crystal; case; functional; remark; E(adsorbed products) − E(separated reactants) [eV]
a-HfO2 with an OH site density of 6.7 sites/nm²; reaction MoCp2H2 → MoH(C5H5)2* + H* (MoCp2H2 = bis(cyclopentadienyl)dihydridomolybdenum), A = 1.19 nm² per cell; HSE06-D3(BJ)//r2SCAN+rVV10; "not checked against measurements; one patch of a glass that a learned potential made"; 0.09